DFT-r2SCAN gives RaAu2SnS4 (I222) a volume of 27.6 Å3/atom.

DFT-HSE06 gives YTaRu2Os2Sn2 (#115) a theoretical smallest direct gap of 0.77 eV.